Simulation summary

At the r²SCAN+rVV10 level, CuZn(110) on ZrO2(101) (tetragonal zirconia structure) (remark: this method failed a lab check: a work of adhesion's change between two substrates) shows an ideal work of separation of 0.74 J m-2, a metal–substrate work of adhesion Wa (not exceeding 2σ_metal) of 0.74 J m-2 and a Young–Dupré contact angle of 123 °.
According to r²SCAN+rVV10, Ca(111) on Y-terminated YB2(0001) (aluminium diboride structure) has an ideal work of separation of 1.51 J m-2 and a Young–Dupré contact angle of 0 °.
According to r²SCAN+rVV10, P-4m2 InGaAs2(112) [zincblende (110)] on F-43m InAs(110), fit 2 has a work of separation W_sep of 1.42 J m-2, a shortest cross-interface distance d_min of 2.47 Å and an interfacial dipole step Δ_dip of 0.07 eV.
According to r²SCAN+rVV10, ZrS3(001)/triclinic HfZrO4(001) [baddeleyite (001)] has an ideal work of separation of 0.33 J m-2, a shortest film–substrate distance of 3.01 Å and an interface dipole (ID) of -0.44 eV.
At the r²SCAN+rVV10 level, Fe3Si(111)/InSe(0001) [P-6m2] (remark: this method failed a lab check: work of separation) shows an ideal work of separation of 1.75 J m-2.
According to r²SCAN+rVV10, AgGaTe2(101)/SnTe(110) has an ideal work of separation of 0.37 J m-2, a shortest film–substrate distance of 2.79 Å and an interface dipole (ID) of 0.08 eV.
At the r²SCAN+rVV10 level, ilmenite-type CaSnO3(01-12)/SrO(100) shows an ideal work of separation of 0.90 J m-2, a shortest film–substrate distance of 2.08 Å and an interface dipole (ID) of 1.19 eV.
At the r²SCAN+rVV10 level, NbO(100)/hexagonal BN(0001) (remark: this method failed a lab check: work of separation) shows an ideal work of separation of 0.87 J m-2.
At the r²SCAN+rVV10 level, Pd(100)/MgO(100) (remark: this method failed a lab check: work of separation) shows an ideal work of separation of 1.09 J m-2.
At the r²SCAN+rVV10 level, Ru(0001)/ZrMo2(111) shows an ideal work of separation of 5.54 J m-2, a shortest film–substrate distance of 2.64 Å and a work function difference (film minus the substrate) of 0.43 eV.
At the r²SCAN+rVV10 level, In(101) on Ga2O3(100) (β-gallia structure) (remark: this method failed a lab check: a work of adhesion's change between two substrates) shows an ideal work of separation of 0.41 J m-2, a metal–substrate work of adhesion Wa (not exceeding 2σ_metal) of 0.41 J m-2 and a Young–Dupré contact angle of 102 °.
According to r²SCAN+rVV10, YN(100)/Na2PtO2(001) has an ideal work of separation of 0.65 J m-2, a shortest film–substrate distance of 2.51 Å and an interface dipole (ID) of 1.32 eV.
According to r²SCAN+rVV10, Cu(001) on Ta-terminated TaN(10−12) (tungsten carbide structure) has an ideal work of separation of 3.81 J m-2, a metal–substrate work of adhesion Wa (not exceeding 2σ_metal) of 3.81 J m-2, a Young–Dupré contact angle of 28 ° and an interfacial distance of 1.78 Å.
At the r²SCAN+rVV10 level, Cu(111)/RbNdS2(0001) (remark: this method failed a lab check: work of separation) shows an ideal work of separation of 0.34 J m-2.
At the r²SCAN+rVV10 level, R-3m KErS2(10-11) on I-42d ZnGeP2(110) shows an ideal work of separation of 0.56 J m-2, a shortest film–substrate distance of 2.13 Å and an interface dipole (ID) of -2.00 eV.
At the r²SCAN+rVV10 level, Fd-3m LuRh2(110) on Pm-3m YZn(110) shows an ideal work of separation of 3.54 J m-2, a shortest film–substrate distance of 2.42 Å and a work function difference (film minus the substrate) of 0.45 eV.